First-principles data

compound & symmetry & theory & V/N [A^3/atom] \\
\hline
Ba2Au2SnAs & P-6m2 & MACE-MPA-0 (machine-learned potential) & 30.5 \\